First-principles data

Crystal	Symmetry	Theory	Volume [Å³/atom]
Ga$_{7}$P$_{4}$As$_{2}$Sb	R3m, no. 160	GGA-PBE	23
Y$_{3}$TiO$_{6}$	P$\bar{6}$2m, no. 189	GGA-PBEsol	17